Fe₂CoNi in Cmcm | r2SCAN | density of states within about 0.2 eV of the Fermi level: 0.553 states/eV per atom | spin polarisation near the Fermi level: -53.89 % | largest spin moment on one atom: 2.980 μB
Ga₆P₂AsSb₃ in Pm, neutral Ga on the P site (site 1 of 2), 24-atom simulation cell | r2SCAN | calculated gap between filled and empty levels: 0.000 eV
cubic LaH₂ (110) surface, 9.9 Å thick | revPBE+D3(BJ) | work function: 1.7 eV
MgPbO₂ in P4/nmm, neutral Pb on the Mg site, 32-atom simulation cell | PBEsol | mean outward shift of the defect site's first shell of neighbours: 0.060 Å | largest shift of a host atom: 0.471 Å
3R-InSe, Sn replacing In (site 1 of 2), 1 in every 14 substituted | r2SCAN+D3(BJ) | lattice constant a: 4.038 Å | lattice constant c: 25.33 Å | mean distance from the doped site to its 4 nearest neighbours: 2.779 Å | change in volume per atom: 0.831 %
rutile-type ZrO₂, Ge replacing Zr, 1 in every 8 substituted | optB88-vdW (remark: doubtful: it includes the strain energy of another functional's geometry) | substitution energy: 6.4 eV
Cd2HgSTe2 in Imm2, (010) surface, 4.5 Å film | PBEsol | calculated smallest direct gap: 1.160 eV
CdHgSSe in R3m, (11-20) surface, 8.6 Å film | LDA | calculated smallest direct gap: 0.901 eV
GeSi₂O₆ in C222 | MACE-MPA-0 (machine-learned potential) | volume: 15 Å³ per atom
zincblende NbN (110) surface, 13.5 Å thick | PET-OMat-S (machine-learned potential) | surface energy: 0.3 J/m²
Mg₂ZnCd₃O₆ in Cm | PBE | formation energy: -1.6 eV per atom
Ba₃Ti₂SnO₉ in Cmm2, N replacing O (next to 2 Sn), 5.56% N substitution | PBE | calculated widest gap near the Fermi level: 1.669 eV | calculated gap between filled and empty levels: 0.374 eV